DFT results

HfC/InP(100) contact; r2SCAN with HSE06 band edges (remark: this method failed a lab check: a barrier's change between two contacts on one III–V crystal; this method failed a lab check: a barrier's change between two nitrides or other such compounds on Si or Ge); electron injection barrier: 0.17 eV; hole injection barrier: 1.17 eV
I41/amd Mo2N(101)/P63/mmc LiNbO2(0001); r2SCAN+rVV10 with HSE06 band edges (remark: this method failed a lab check: a barrier's change between two metals on one substrate); electron injection barrier: 1.38 eV; hole injection barrier: 0.97 eV
YRh5/AlGaN2(10-10) contact; r2SCAN with HSE06 band edges (remark: this method failed its lab check); electron injection barrier: 1.94 eV; hole injection barrier: 2.24 eV
Mo2N/β-Ga2O3(010) contact; r2SCAN with HSE06 band edges (remark: this method failed its lab check); electron injection barrier: 0.59 eV; hole injection barrier: 3.59 eV
TiSi/Si(111) contact; r2SCAN with HSE06 band edges (remark: this method failed its lab check); electron injection barrier: 0.44 eV; hole injection barrier: 0.68 eV
Fm-3m PtIn2(111)/Pnma Sb2Se3(100); r2SCAN+rVV10 with HSE06 band edges (remark: this method failed a lab check: a barrier's change between two metals on one substrate); electron injection barrier: 0.30 eV; hole injection barrier: 1.04 eV
WSi2/Si(111) contact, with interfacial Bi; r2SCAN with HSE06 band edges (remark: this method failed its lab check); electron injection barrier: 0.41 eV; hole injection barrier: 0.71 eV
amorphous Ta0.9Zr0.1O1.49N0.64/GaN gate stack; r2SCAN with hybrid band edges (remark: a learned potential made the glass; this method failed a lab check: barrier for electrons); conduction band lineup (Ta0.9Zr0.1O1.49N0.64 measured from GaN): 0.576 eV